Calculations on Cd₂Hg₂SSe₃ (P3m1) with GGA-PBEsol yield a formation energy from the elements of -0.4 eV/atom. Calculations on Sr2ThCu2S5 (C2/m) with rev-vdW-DF2 yield a formation energy from the elements of -1.7 eV/atom.